Calculated properties

| crystal | method | remark | result |
|---|---|---|---|
| cyclo[CCCH(O)CHCHCH]* on Ru(10-11) | rev-vdW-DF2 | this method missed its lab check | energy of formation from H2O(g), CH4(g) and H2(g) 5.49 eV |
| PH adsorbed on Mo(110) | rev-vdW-DF2 | this method missed its lab check | E_form using PH3 gas and H2 gas as references -2.38 eV |